Computed values

When melt-quenched amorphous S58Se24Ge18 is calculated with r²SCAN+rVV10 (remark: a learned potential made the glass; this method failed its lab check; its conductivities tend to be low), the κAF(600 K) is 0.146 W/mK.
When melt-quenched amorphous Te38Ge34As28 is calculated with r²SCAN+rVV10 (remark: a learned potential made the glass; this method failed its lab check; its conductivities tend to be low), the κAF(600 K) is 0.157 W/mK.
When melt-quenched amorphous Se77Ge23 is calculated with r²SCAN+rVV10 (remark: a learned potential made the glass; this method failed its lab check; its conductivities tend to be low), the κAF(600 K) is 0.143 W/mK.
When amorphous Hf90Lu10 oxynitride with 50% N is calculated with r²SCAN+rVV10 (remark: a learned potential made the glass; this method failed its lab check; its conductivities tend to be low), the κAF(600 K) is 0.972 W/mK.
When melt-quenched amorphous Te41As37Sb22 is calculated with r²SCAN+rVV10 (remark: a learned potential made the glass; this method failed its lab check; its conductivities tend to be low), the κAF(600 K) is 0.144 W/mK.
We ran r²SCAN+rVV10 on melt-quenched amorphous Si0.45C0.16H0.39 (ρ = 2.186 g/cm³) (remark: a learned potential made the glass; the alloy has partly unmixed; this method failed its lab check; its conductivities tend to be low) and found that its κAF(100 K) is 0.355 W/mK, its κAF(150 K) is 0.460 W/mK, its κAF(200 K) is 0.521 W/mK, its κAF(250 K) is 0.558 W/mK, its κAF(400 K) is 0.611 W/mK and its κAF(500 K) is 0.626 W/mK.
We ran r²SCAN+rVV10 on amorphous Ge32Se68 (remark: a learned potential made the glass; this method failed its lab check; its conductivities tend to be low) and found that its κAF(100 K) is 0.131 W/mK, its κAF(150 K) is 0.142 W/mK, its κAF(200 K) is 0.147 W/mK, its κAF(250 K) is 0.150 W/mK, its κAF(400 K) is 0.153 W/mK and its κAF(500 K) is 0.154 W/mK.
When melt-quenched amorphous HfO2-TiO2 (40 mol% TiO2, balance HfO2) is calculated with r²SCAN+rVV10 (remark: a learned potential made the glass; this method failed its lab check; its conductivities tend to be low), the κAF(100 K) is 0.400 W/mK, the κAF(150 K) is 0.576 W/mK, the κAF(200 K) is 0.712 W/mK, the κAF(250 K) is 0.813 W/mK, the κAF(400 K) is 0.978 W/mK and the κAF(500 K) is 1.03 W/mK.
We ran r²SCAN+rVV10 on melt-quenched amorphous La2O3-PbO (molar ratio 33.3:66.7) (remark: a learned potential made the glass; the cells have voids; this method failed its lab check; its conductivities tend to be low) and found that its κAF(100 K) is 0.271 W/mK, its κAF(150 K) is 0.350 W/mK, its κAF(200 K) is 0.402 W/mK, its κAF(250 K) is 0.436 W/mK, its κAF(400 K) is 0.484 W/mK and its κAF(500 K) is 0.498 W/mK.
When melt-quenched amorphous Te39Ga28Sb27Se6 is calculated with r²SCAN+rVV10 (remark: a learned potential made the glass; this method failed its lab check; its conductivities tend to be low), the κAF(100 K) is 0.140 W/mK, the κAF(150 K) is 0.146 W/mK, the κAF(200 K) is 0.148 W/mK, the κAF(250 K) is 0.150 W/mK, the κAF(400 K) is 0.151 W/mK and the κAF(500 K) is 0.151 W/mK.
We ran r²SCAN+rVV10 on melt-quenched amorphous ZrO2-Bi2O3-WO3 (molar ratio 57.1:14.3:28.6) (remark: a learned potential made the glass; this method failed its lab check; its conductivities tend to be low) and found that its κAF(600 K) is 0.766 W/mK.
When melt-quenched amorphous Ta2O5-La2O3-SiO2-TiO2 (molar ratio 42.1:16.7:28.6:12.7) is calculated with r²SCAN+rVV10 (remark: a learned potential made the glass; this method failed its lab check; its conductivities tend to be low), the κAF(600 K) is 0.750 W/mK.
We ran r²SCAN+rVV10 on melt-quenched amorphous HfO2-Nb2O5-Y2O3-La2O3 (molar ratio 73.4:12.7:7.6:6.3) (remark: a learned potential made the glass; this method failed its lab check; its conductivities tend to be low) and found that its κAF(100 K) is 0.407 W/mK, its κAF(150 K) is 0.559 W/mK, its κAF(200 K) is 0.673 W/mK, its κAF(250 K) is 0.756 W/mK, its κAF(400 K) is 0.891 W/mK and its κAF(500 K) is 0.932 W/mK.
When melt-quenched amorphous C0.81H0.19 (ρ = 3.125 g/cm³) is calculated with r²SCAN+rVV10 (remark: a learned potential made the glass; the glass is under strong stress; this method failed its lab check; its conductivities tend to be low), the κAF(600 K) is 3.53 W/mK.
When melt-quenched amorphous HfO2-TiO2-Al2O3-ZrO2 (molar ratio 74.3:14.7:4.7:6.3) is calculated with r²SCAN+rVV10 (remark: a learned potential made the glass; this method failed its lab check; its conductivities tend to be low), the κAF(100 K) is 0.393 W/mK, the κAF(150 K) is 0.561 W/mK, the κAF(200 K) is 0.692 W/mK, the κAF(250 K) is 0.790 W/mK, the κAF(400 K) is 0.952 W/mK and the κAF(500 K) is 1.00 W/mK.
When melt-quenched amorphous ZnO-GeO2-In2O3 (molar ratio 55.6:33.3:11.1) is calculated with r²SCAN+rVV10 (remark: a learned potential made the glass; this method failed its lab check; its conductivities tend to be low), the κAF(100 K) is 0.413 W/mK, the κAF(150 K) is 0.522 W/mK, the κAF(200 K) is 0.592 W/mK, the κAF(250 K) is 0.639 W/mK, the κAF(400 K) is 0.711 W/mK and the κAF(500 K) is 0.733 W/mK.